DFT results

Ca1 Cu1 F1 Se1 (space group P4/nmm) by r2SCAN meta-GGA (remark: without LO-TO splitting) -> highest zone-center phonon frequency 334 cm-1
Mg2 O8 Sn1 Ta2 (space group C2/c) by r2SCAN meta-GGA (remark: has imaginary modes; without LO-TO splitting) -> highest zone-center phonon frequency 810 cm-1
Ba3 Ca1 O8 Ti2 (space group P-3m1) by r2SCAN meta-GGA (remark: has imaginary modes; without LO-TO splitting) -> highest zone-center phonon frequency 817 cm-1
ZnMnP2O7 (space group P21/c) by r2SCAN+U (remark: without LO-TO splitting) -> highest zone-center phonon frequency 1224 cm-1
lisitsynite (KSi2BO6) by r2SCAN meta-GGA (remark: without LO-TO splitting) -> highest zone-center phonon frequency 1174 cm-1
Bi4Te5Se (space group C2/m) by r2SCAN+rVV10 (remark: has imaginary modes; without LO-TO splitting) -> highest zone-center phonon frequency 148 cm-1
Ba1 F6 Mo1 (space group R-3) by r2SCAN+U (remark: has imaginary modes; without LO-TO splitting) -> highest zone-center phonon frequency 601 cm-1
La3AuGeSe7 (space group P63) by r2SCAN+rVV10 (remark: without LO-TO splitting) -> highest zone-center phonon frequency 298 cm-1
neodymium aluminum oxide perovskite (space group R-3c) by r2SCAN meta-GGA (remark: without LO-TO splitting) -> highest zone-center phonon frequency 774 cm-1
barium trisulfide (space group Aea2) by r2SCAN+rVV10 (remark: without LO-TO splitting) -> highest zone-center phonon frequency 477 cm-1
AgPdMoO5 (space group C2/c) by r2SCAN meta-GGA (remark: has imaginary modes; without LO-TO splitting) -> highest zone-center phonon frequency 906 cm-1
SrAlO(BO3) (space group Pccn) by r2SCAN meta-GGA (remark: without LO-TO splitting) -> highest zone-center phonon frequency 1408 cm-1
Ni1 O6 Si2 Zn1 (space group C2/c) by r2SCAN+U (remark: without LO-TO splitting) -> highest zone-center phonon frequency 1066 cm-1
As2 O1 Sr4 (space group I4/mmm) by r2SCAN+rVV10 (remark: without LO-TO splitting) -> highest zone-center phonon frequency 367 cm-1
beryllium monoxide (space group P63/m) by r2SCAN meta-GGA (remark: without LO-TO splitting) -> highest zone-center phonon frequency 1067 cm-1; vs observed: BeO (bromellite, P63mc): highest zone-centre phonon 1097 cm⁻¹ (Raman)
MgCdSe2 (space group R3m) by r2SCAN+rVV10 (remark: without LO-TO splitting) -> highest zone-center phonon frequency 286 cm-1